Computed values

Calculations on β-BaO8P2Zr with SCAN yield an energy of formation of -3.17 eV per atom.